[PBE0-D3(BJ)] the gas-phase reaction GeMe3(NHiPr) → GeMe3 + NHiPr: Ge-N internuclear distance to the outgoing ligand in the undissociated reactant = 1.841 Å, summed Wiberg-Mayer bond order to the departing ligand = 0.87, relaxed force constant of the breaking bond = 313 N/m, Bader charge of the leaving ligand in the reactant = -0.56 e, non-ZPE-corrected dissociation energy to fragments in their unrelaxed geometries = 348 kJ mol⁻¹
[PBE0-D3(BJ)] gas-phase reaction Ge(NiPr2)4 → Ge(NiPr2)3 + NiPr2: Ge-N internuclear distance to the outgoing ligand in the undissociated reactant = 1.858 Å, summed Wiberg-Mayer bond order to the departing ligand = 0.82, relaxed force constant of the breaking bond = 298 N/m, Bader charge of the leaving ligand in the reactant = -0.56 e, non-ZPE-corrected dissociation energy to fragments in their unrelaxed geometries = 322 kJ mol⁻¹
[PBE0-D3(BJ)] gas-phase reaction Ge(NH2)2 → Ge(NH2) + NH2: Ge-N internuclear distance to the outgoing ligand in the undissociated reactant = 1.824 Å, summed Wiberg-Mayer bond order to the departing ligand = 1.10, relaxed force constant of the breaking bond = 355 N/m, Bader charge of the leaving ligand in the reactant = -0.56 e, non-ZPE-corrected dissociation energy to fragments in their unrelaxed geometries = 364 kJ mol⁻¹
[PBE0-D3(BJ)] the gas-phase reaction GeCl2(NHMe2) → GeCl2 + HNMe2: Ge-N internuclear distance to the outgoing ligand in the undissociated reactant = 2.164 Å, summed Wiberg-Mayer bond order to the departing ligand = 0.51, relaxed force constant of the breaking bond = 90 N/m, Bader charge of the leaving ligand in the reactant = 0.15 e, non-ZPE-corrected dissociation energy to fragments in their unrelaxed geometries = 132 kJ mol⁻¹
[PBE0-D3(BJ)] gas-phase reaction GeCl(NMe2)3 → GeCl(NMe2)2 + NMe2: Ge-N internuclear distance to the outgoing ligand in the undissociated reactant = 1.818 Å, summed Wiberg-Mayer bond order to the departing ligand = 0.84, relaxed force constant of the breaking bond = 321 N/m, Bader charge of the leaving ligand in the reactant = -0.51 e, non-ZPE-corrected dissociation energy to fragments in their unrelaxed geometries = 302 kJ mol⁻¹
[PBE0-D3(BJ)] the gas-phase reaction Ge(NMe2)(OiPr)3 → Ge(OiPr)3 + NMe2: Ge-N internuclear distance to the outgoing ligand in the undissociated reactant = 1.800 Å, summed Wiberg-Mayer bond order to the departing ligand = 0.86, relaxed force constant of the breaking bond = 354 N/m, Bader charge of the leaving ligand in the reactant = -0.51 e, non-ZPE-corrected dissociation energy to fragments in their unrelaxed geometries = 326 kJ mol⁻¹